Computed values

Calculations on a substitutional Se atom next to a substitutional B atom in silicon (lowest-energy structure taken separately for each charge) with r²SCAN yield a lowest eigenvalue of the elastic dipole tensor in charge state 0 (positive for lattice expansion) of -7.8 eV, an intermediate eigenvalue of the elastic dipole tensor in charge state 0 (positive for lattice expansion) of -7.8 eV and a largest eigenvalue of the defect force-dipole tensor at charge 0 (positive when the defect expands the lattice) of -3.9 eV.

Calculations on a P-site vacancy next to a Te-for-P substitution in gallium(III) phosphide (lowest-energy structure taken separately for each charge) with DD-r²SCAN (remark: not checked against measurements) yield a lowest eigenvalue of the elastic dipole tensor in charge state 0 (positive for lattice expansion) of -8.9 eV, an intermediate eigenvalue of the elastic dipole tensor in charge state 0 (positive for lattice expansion) of -6.8 eV and a largest eigenvalue of the defect force-dipole tensor at charge 0 (positive when the defect expands the lattice) of 8.0 eV.

Calculations on interstitial Ga in cubic Y2O3 [Ia-3] (in the lowest form on its migration path) with r²SCAN (remark: not checked against measurements) yield a lowest eigenvalue of the elastic dipole tensor in charge state +3, with the Fermi level at the VBM (positive for lattice expansion) of 12.9 eV, a P2 (principal elastic dipole components ordered P1 ≤ P2 ≤ P3, positive = expansive), q = +3, EF = E_VBM of 14.8 eV and a highest elastic dipole principal value for the defect with charge +3, Fermi level at the top of the valence band (expansion positive) of 18.0 eV.

With HSE, we obtain for Be on Al's site next to Hf on Al's site in wurtzite AlN [P63mc] (in its lowest form at each charge) (remark: not checked against measurements) a lowest eigenvalue of the elastic dipole tensor in charge state +1, with the Fermi level at the VBM (positive for lattice expansion) of 5.1 eV, a P2 (principal elastic dipole components ordered P1 ≤ P2 ≤ P3, positive = expansive), q = +1, EF = E_VBM of 5.5 eV and a highest elastic dipole principal value for the defect with charge +1, Fermi level at the top of the valence band (expansion positive) of 12.9 eV.

Calculations on S on O's site next to Zr on Si's site in α-quartz SiO2 [P3221] (in its lowest form at each charge) with HSE (remark: not checked against measurements) yield a lowest eigenvalue of the elastic dipole tensor in charge state 0 (positive for lattice expansion) of 2.6 eV, an intermediate eigenvalue of the elastic dipole tensor in charge state 0 (positive for lattice expansion) of 8.5 eV and a largest eigenvalue of the defect force-dipole tensor at charge 0 (positive when the defect expands the lattice) of 15.8 eV.

With DD-r²SCAN, we obtain for a Si-for-Ga substitution next to a Mg-for-Ga substitution in gallium(III) nitride (lowest-energy structure taken separately for each charge) (remark: not checked against measurements) a lowest eigenvalue of the elastic dipole tensor in charge state 0 (positive for lattice expansion) of -4.6 eV, an intermediate eigenvalue of the elastic dipole tensor in charge state 0 (positive for lattice expansion) of -3.6 eV and a largest eigenvalue of the defect force-dipole tensor at charge 0 (positive when the defect expands the lattice) of -1.9 eV.

Calculations on a H interstitial defect next to a N-for-C substitution in 4H-silicon carbide (lowest-energy structure taken separately for each charge) with DD-r²SCAN (remark: not checked against measurements) yield a lowest eigenvalue of the elastic dipole tensor in charge state 0 (positive for lattice expansion) of -3.2 eV, an intermediate eigenvalue of the elastic dipole tensor in charge state 0 (positive for lattice expansion) of 0.2 eV and a largest eigenvalue of the defect force-dipole tensor at charge 0 (positive when the defect expands the lattice) of 2.0 eV.

Calculations on C on Al's site next to Cl on O's site in alpha-Al2O3 [R-3c] (in its lowest form at each charge) with HSE (remark: not checked against measurements) yield a lowest eigenvalue of the elastic dipole tensor in charge state +2, with the Fermi level at the VBM (positive for lattice expansion) of 6.2 eV, a P2 (principal elastic dipole components ordered P1 ≤ P2 ≤ P3, positive = expansive), q = +2, EF = E_VBM of 15.4 eV and a highest elastic dipole principal value for the defect with charge +2, Fermi level at the top of the valence band (expansion positive) of 47.3 eV.

With r²SCAN, we obtain for a H interstitial defect next to a P-for-Si substitution in zircon (ZrSiO4) (lowest-energy structure taken separately for each charge) (remark: not checked against measurements) a lowest eigenvalue of the elastic dipole tensor in charge state 0 (positive for lattice expansion) of -3.3 eV, an intermediate eigenvalue of the elastic dipole tensor in charge state 0 (positive for lattice expansion) of 0.8 eV and a largest eigenvalue of the defect force-dipole tensor at charge 0 (positive when the defect expands the lattice) of 4.1 eV.

Calculations on a Cu interstitial defect next to a Ba-for-Hf substitution in baddeleyite-type hafnia (lowest-energy structure taken separately for each charge) with r²SCAN (remark: not checked against measurements) yield a lowest eigenvalue of the elastic dipole tensor in charge state -3, with the Fermi level at the VBM (positive for lattice expansion) of 28.0 eV, a P2 (principal elastic dipole components ordered P1 ≤ P2 ≤ P3, positive = expansive), q = -3, EF = E_VBM of 36.6 eV and a highest elastic dipole principal value for the defect with charge -3, Fermi level at the top of the valence band (expansion positive) of 57.4 eV.

Calculations on an Ag-for-In substitution in bixbyite indium(III) oxide (lowest-energy structure taken separately for each charge) with DD-r²SCAN (remark: not checked against measurements) yield a lowest eigenvalue of the elastic dipole tensor in charge state 0 (positive for lattice expansion) of -4.4 eV, an intermediate eigenvalue of the elastic dipole tensor in charge state 0 (positive for lattice expansion) of 2.0 eV and a largest eigenvalue of the defect force-dipole tensor at charge 0 (positive when the defect expands the lattice) of 5.3 eV.

Calculations on interstitial W in cubic Sc2O3 [Ia-3] (in the lowest form on its migration path) with GGA-PBEsol (remark: the supercell may bias an open shell's anisotropy; not checked against measurements) yield a lowest eigenvalue of the elastic dipole tensor in charge state +2, with the Fermi level at the VBM (positive for lattice expansion) of 13.6 eV, a P2 (principal elastic dipole components ordered P1 ≤ P2 ≤ P3, positive = expansive), q = +2, EF = E_VBM of 16.3 eV and a highest elastic dipole principal value for the defect with charge +2, Fermi level at the top of the valence band (expansion positive) of 16.6 eV.

Calculations on an O-site vacancy next to a C-for-O substitution in alpha-quartz germania [P3_121] (at the lowest point of the migration energy curve) with GGA-PBEsol (remark: a rival form or path lies close; not checked against measurements) yield a lowest eigenvalue of the elastic dipole tensor in charge state -2, with the Fermi level at the VBM (positive for lattice expansion) of -9.3 eV, a P2 (principal elastic dipole components ordered P1 ≤ P2 ≤ P3, positive = expansive), q = -2, EF = E_VBM of -7.1 eV and a highest elastic dipole principal value for the defect with charge -2, Fermi level at the top of the valence band (expansion positive) of 2.6 eV.

Calculations on a N-for-O substitution next to a Cu-for-Zn substitution in zinc(II) oxide (lowest-energy structure taken separately for each charge) with DD-r²SCAN (remark: not checked against measurements) yield a lowest eigenvalue of the elastic dipole tensor in charge state -1, with the Fermi level at the VBM (positive for lattice expansion) of -0.3 eV, a P2 (principal elastic dipole components ordered P1 ≤ P2 ≤ P3, positive = expansive), q = -1, EF = E_VBM of 0.8 eV and a highest elastic dipole principal value for the defect with charge -1, Fermi level at the top of the valence band (expansion positive) of 0.8 eV.

Calculations on a Si-for-Zr substitution next to an Al-for-Zr substitution in monoclinic zirconium dioxide (lowest-energy structure taken separately for each charge) with DD-r²SCAN (remark: not checked against measurements) yield a lowest eigenvalue of the elastic dipole tensor in charge state -1, with the Fermi level at the VBM (positive for lattice expansion) of -21.1 eV, a P2 (principal elastic dipole components ordered P1 ≤ P2 ≤ P3, positive = expansive), q = -1, EF = E_VBM of -7.3 eV and a highest elastic dipole principal value for the defect with charge -1, Fermi level at the top of the valence band (expansion positive) of 4.9 eV.

Calculations on a Sn-site vacancy next to a Zr-for-Sn substitution in rutile stannic oxide (at the lowest point of the migration energy curve) with GGA-PBEsol (remark: not checked against measurements) yield a lowest eigenvalue of the elastic dipole tensor in charge state -4, with the Fermi level at the VBM (positive for lattice expansion) of 12.7 eV, a P2 (principal elastic dipole components ordered P1 ≤ P2 ≤ P3, positive = expansive), q = -4, EF = E_VBM of 16.8 eV and a highest elastic dipole principal value for the defect with charge -4, Fermi level at the top of the valence band (expansion positive) of 18.2 eV.